Calculated properties

We ran r2SCAN+rVV10 on Mg8Hg3MoSbTe11 (P1) and found that its B_0 is 39 GPa.
When NiAlO(AsO4) (C2/c) is calculated with r2SCAN+U, the E_form is -2.01 eV atom⁻¹.
When CdMgP2Sr (P21/m) is calculated with DFT (PBEsol), the rigidity modulus is 40 GPa and the E-modulus is 99 GPa.
When ClF6LaTi (Pnma) is calculated with hybrid DFT (HSE06), the theoretical lowest direct bandgap is 4.51 eV and the theoretical E_g (with SOC) is 4.48 eV.
When KTaW6S14 (P-6) is calculated with hybrid DFT (HSE06), the theoretical band gap is 2.22 eV.
When ZrS2 (Fd-3m) is calculated with r2SCAN+rVV10, the theoretical density is 3.68 g/cm3, the decomposition energy (negative if stable) is 10 meV per atom and the E_coh per atom is 5.83 eV atom⁻¹. Measurements on ZrS2 (P-3m1) find a cohesive energy of 5.98 eV per atom (heats of formation). Measurements on ZrS2 (hexagonal, P-3m1) find a density of 3.82 g/cm³ (298 K).
We ran DFT (r2SCAN) on perovskite CuNdO3 (Pnma) (remark: 4f moments left out) and found that its largest atomic magnetic moment is 0.74 Bohr magnetons, its saturation magnetic polarisation J_s is 0.00 T and its FM stabilisation energy against the most favourable competing order is -117 meV per magnetic atom.
When a (112) slab of CoFe2Nb2Si (Cmcm) is calculated with DFT (r2SCAN), the work function Φ is 3.89 eV.